Simulation summary

* rhombohedral Zn4Cd3Se7 [#146], neutral vacant selenium site (next to 1 Cd and 3 Zn), simulation box of 28 atoms: HSE06 hybrid DFT mean outward shift of the defect site's first shell of neighbours -0.068 Å, largest shift of a host atom 0.956 Å
* tetragonal ZnHg6CdSe8 [#111], neutral mercury-on-selenium antisite defect (next to 3 Hg and 1 Zn), simulation box of 32 atoms: r2SCAN meta-GGA mean outward shift of the defect site's first shell of neighbours 0.035 Å, largest shift of a host atom 1.296 Å
* tetragonal GaZn2BaP [#107], neutral gallium-on-zinc antisite defect, simulation box of 25 atoms: r2SCAN meta-GGA mean outward shift of the defect site's first shell of neighbours 0.019 Å, largest shift of a host atom 0.052 Å
* CaMg6ZnO8 [P4/mmm], neutral Mg vacancy (site 1 of 3), 32-atom cell: r2SCAN meta-GGA mean outward shift of the defect site's first shell of neighbours 0.097 Å, largest shift of a host atom 0.105 Å
* EuCl2 [Pnma], neutral Cl vacancy (3-fold site), 24-atom cell: DFT (PBEsol) mean outward shift of the defect site's first shell of neighbours 0.005 Å, largest shift of a host atom 0.087 Å
* triclinic PdSe6Br2 [#2], neutral vacant selenium site (site 3 of 3), simulation box of 27 atoms: r²SCAN+D3(BJ) mean outward shift of the defect site's first shell of neighbours -0.518 Å, largest shift of a host atom 1.184 Å
* tetragonal ZnPd6Ta [#123], neutral palladium-on-tantalum antisite defect, simulation box of 32 atoms: r2SCAN meta-GGA mean outward shift of the defect site's first shell of neighbours 0.034 Å, largest shift of a host atom 0.044 Å
* tetragonal CuIr2Zr [#123], neutral vacant zirconium site, simulation box of 32 atoms: r2SCAN meta-GGA mean outward shift of the defect site's first shell of neighbours -0.096 Å, largest shift of a host atom 0.105 Å
* triclinic VLi3OF5 [#1], neutral vacant lithium site (site 1 of 3), simulation box of 30 atoms: DFT (PBEsol) mean outward shift of the defect site's first shell of neighbours 0.106 Å, largest shift of a host atom 0.342 Å
* trigonal HgCdRbCsSb2 [#156], neutral vacant cadmium site, simulation box of 24 atoms: r2SCAN meta-GGA mean outward shift of the defect site's first shell of neighbours -0.009 Å, largest shift of a host atom 0.105 Å
* Cd3B2O6 [P-1], neutral O vacancy (site 3 of 6), 44-atom cell: r2SCAN meta-GGA mean outward shift of the defect site's first shell of neighbours -0.061 Å, largest shift of a host atom 0.370 Å
* SrAu11Cu [P-1], neutral Au vacancy (next to 8 Au and 2 Cu), 26-atom cell: r2SCAN meta-GGA mean outward shift of the defect site's first shell of neighbours -0.129 Å, largest shift of a host atom 0.214 Å
* tetragonal ZnScMg2 [#99], neutral magnesium-on-zinc antisite defect, simulation box of 32 atoms: r2SCAN meta-GGA mean outward shift of the defect site's first shell of neighbours 0.042 Å, largest shift of a host atom 0.126 Å
* Nb2NiAl3 [P63/mmc], neutral Al-on-Nb antisite, 36-atom cell: r2SCAN meta-GGA mean outward shift of the defect site's first shell of neighbours 0.017 Å, largest shift of a host atom 0.055 Å
* Hf4InGa [P4/mcc], neutral Hf-on-Ga antisite, 24-atom cell: r2SCAN meta-GGA mean outward shift of the defect site's first shell of neighbours 0.054 Å, largest shift of a host atom 0.064 Å
* orthorhombic HfCuInSe3 [#63], neutral indium-on-copper antisite defect, simulation box of 36 atoms: r2SCAN meta-GGA mean outward shift of the defect site's first shell of neighbours 0.128 Å, largest shift of a host atom 0.186 Å
* NbSnPtS6 [P3m1], neutral S vacancy (site 2 of 6), 36-atom cell: r²SCAN+rVV10 mean outward shift of the defect site's first shell of neighbours -0.120 Å, largest shift of a host atom 1.191 Å
* KNaSr2Br6 [R3], neutral Br vacancy (site 1 of 2), 30-atom cell: HSE06 hybrid DFT mean outward shift of the defect site's first shell of neighbours -0.040 Å, largest shift of a host atom 0.201 Å
* cubic GdMg3 [#225], neutral vacant magnesium site (next to 4 Gd and 4 Mg), simulation box of 32 atoms: DFT (PBEsol) (remark: not the ground state) mean outward shift of the defect site's first shell of neighbours -0.170 Å, largest shift of a host atom 0.388 Å
* Gd2ZnO4 [C2/m], neutral Zn vacancy, 28-atom cell: DFT (PBEsol) mean outward shift of the defect site's first shell of neighbours 0.205 Å, largest shift of a host atom 0.240 Å
* Sc8AgGa2 [C2/m], neutral Ga vacancy, 33-atom cell: DFT (PBEsol) mean outward shift of the defect site's first shell of neighbours -0.122 Å, largest shift of a host atom 0.929 Å
* monoclinic Pb7S2Se2Te3 [#12], neutral selenium-on-sulfur antisite defect, simulation box of 42 atoms: HSE06 hybrid DFT mean outward shift of the defect site's first shell of neighbours 0.060 Å, largest shift of a host atom 0.063 Å
* HfMoGe [P31m], neutral Ge vacancy (next to 6 Hf and 3 Mo), 27-atom cell: r2SCAN meta-GGA mean outward shift of the defect site's first shell of neighbours 0.004 Å, largest shift of a host atom 0.100 Å
* tetragonal PdPt4MgSb [#123], neutral vacant platinum site, simulation box of 28 atoms: r2SCAN meta-GGA mean outward shift of the defect site's first shell of neighbours -0.034 Å, largest shift of a host atom 0.069 Å